Formula	Space group	Case	Method	Remark	Result
TaMoRu₃Pt₃	P-6m2	-	r²SCAN	-	room-temperature resistivity 22.6 μΩ cm
La3AlC	Pm-3m	-	HSE	-	volume per atom 28.5 Å³ per atom
Y3PtNi2	P4/mmm	-	PBEsol+DMFT	-	largest long-lived d-shell local moment in the paramagnetic state 0.068 μ_B; maximum instantaneous local moment of a d shell 1.007 μ_B; quasiparticle mass enhancement factor m*/mb 1.151
SrZn₃Ga	I4mm	-	HSE	without LO-TO splitting	highest-frequency Γ mode without LO–TO splitting 176 1/cm
Ta₃Ni	Pm-3n	-	MACE-MPA-0 (machine-learned potential)	without LO-TO splitting	highest-frequency Γ mode without LO–TO splitting 117 1/cm
LuScCu₂O₂Te₂	P4mm	-	HSE	-	softest optical mode frequency at q = 0 (negative if unstable) 42.11 1/cm
Sc₂Ti₂BiSb	I4mm	-	HSE	-	volume per atom 21.3 Å³ per atom
La₄P₃Se	I4/mmm	-	SevenNet-0 (machine-learned potential)	without LO-TO splitting	highest-frequency Γ mode without LO–TO splitting 246 1/cm
Ag₅In	R32	-	GGA-PBEsol	-	volume per atom 17.3 Å³ per atom
YTi₂AlC	P4/mmm	-	HSE	-	calculated bandgap 0.00 eV
WAl	P4/nmm	-	MS1	-	mean density of states in a window of roughly ±0.4 eV centred on EF 0.487 states/eV per atom; ħω_p (directional average) 4.590 eV; ωp (basal plane) 5.121 eV; bare c-axis plasma frequency ωp,c 3.280 eV; ⟨ρλ⟩ (orientational average) 13.54 10⁻¹⁶ Ω m²; bulk resistivity × MFP, basal plane 10.91 10⁻¹⁶ Ω m²
CaSnTe2	R-3m	-	GW (G₀W₀@r²SCAN)	-	calculated bandgap 1.64 eV
Ca2AuCuP2	P-6m2	-	r²SCAN+SOC	-	mean density of states in a window of roughly ±0.2 eV centred on EF 0.175 states/eV per atom
RbZnBi	P-6m2	-	PET-OMat-S (machine-learned potential)	-	bulk modulus B0 18 GPa
Li3BrICl	Cc	+0.75% biaxial strain in the (100) plane	GW (G₀W₀@r²SCAN)	-	calculated lowest direct bandgap 7.019 eV
ordered Al₀.₂₅In₀.₇₅O	Amm2	-	GGA-PBEsol	doubtful	average high-frequency dielectric constant 5.364; static refractive index n(0) averaged over directions 2.316